- In3AlGa4As8 in Pm: r2SCAN meta-GGA (remark: doubtful: it includes the strain energy of another functional's geometry) energy of mixing from In3Ga5As8 and In3Al5As8 in the Amm2 structure 0.585 meV/atom